Computed values

crystal	symmetry	case	method	remark	result	measured
amorphous Si3N4 with one added Nb atom	-	mean over cells' lowest sites	DFT-r2SCAN	not checked against measurements; a learned potential made the glass; the guest binds to a flaw of the glass in some cells; inside a band	transition level above valence band (+4/+3) -0.17 eV	-
Si2CN4	Aea2	Cu on C's site	DFT-HSE06	less sure for a partly filled d or f shell; the carriers may be the host's own; a charge may not be stable; the host's gap may be too narrow; this method missed its lab check	transition level above valence band (-2/-3) 4.00 eV; transition level below conduction band (-2/-3) 1.78 eV	-
amorphous TiSi2O6 with one added Ni atom	-	mean over cells' lowest sites	DD-PBE0 on r²SCAN geometries	not checked against measurements; a learned potential made the glass; charge or spin leaves the guest in some cells; an electronic state is unsure	transition level above valence band (+3/+2) 0.64 eV	-
HfSiO4	I4_1/amd	Fe_Hf defect, net spin 6 μB at charge 0 and 5 μB at charge -1	DFT-r2SCAN	the spin is unsure; this method missed its lab check	transition level above valence band (0/-1) 0.12 eV; transition level below conduction band (0/-1) 5.87 eV	-
β-Si3N4	P6_3/m	Al_Si-H_i associate, net spin 1 μB at charge -1 and 0 μB at charge -2	DFT-HSE06	one charge is never the lowest (negative U); it has rearranged away from the named sites; the pair isn't bound at some charges	transition level above valence band (-1/-2) 3.16 eV; transition level below conduction band (-1/-2) 2.60 eV	-
Aurivillius-phase Ta2Bi2SrO9	Cmc2_1	Ru_Bi defect	G0W0 from r²SCAN + r²SCAN relaxation energies	less sure for a partly filled d or f shell; a charge may not be stable; the host's gap is unsure; not converged with the cell's size; not checked against measurements	transition level above valence band (+4/+3) 1.11 eV	-
cassiterite (SnO2)	-	Cd_Sn defect, net spin 2 μB at charge 0 and 1 μB at charge -1	DD-r²SCAN	-	transition level above valence band (0/-1) 1.38 eV; transition level below conduction band (0/-1) 2.61 eV	-
monoclinic HfO2	-	S_O-V_O associate, on the O site with 3 Hf neighbours at a mean 2.08 Å and the O site with 3 Hf neighbours at a mean 2.08 Å, net spin 1 μB at charge +1 and 0 μB at charge 0, in a metastable form at charge 0	DFT-r2SCAN	this method missed its lab check	transition level above valence band (+1/0) 3.72 eV; transition level below conduction band (+1/0) 0.87 eV	-
w-AlN	-	O_i defect, net spin 0 μB at charge 0 and 1 μB at charge -1	HISS	one charge is never the lowest (negative U); this method missed its lab check	transition level above valence band (0/-1) 4.53 eV; transition level below conduction band (0/-1) 2.09 eV	-
ZB InP	-	Cu_In defect, net spin 2 μB at charge 0 and 1 μB at charge -1	HISS	this method missed its lab check	transition level above valence band (0/-1) 0.28 eV; transition level below conduction band (0/-1) 1.45 eV	InP (F-43m): defect level above the valence band 0.06 eV (for Cu, acceptor)
ZrHfO4	Pc	Y_Zr-V_O associate, on the O site with 1 Hf + 2 Zr neighbours at a mean 2.11 Å, net spin 1 μB at charge 0 and 0 μB at charge -1, in a metastable form at charge -1	DFT-r2SCAN	the pair isn't bound at some charges; this method missed its lab check	transition level above valence band (0/-1) 3.67 eV; transition level below conduction band (0/-1) 0.80 eV	-
hexagonal La2O3	P-3m1	Ge on La's site, net spin 0 μB at charge -1 and 1 μB at charge -2	DFT-r2SCAN	one charge is never the lowest (negative U); this method missed its lab check	transition level above valence band (-1/-2) 4.08 eV; transition level below conduction band (-1/-2) 0.15 eV	-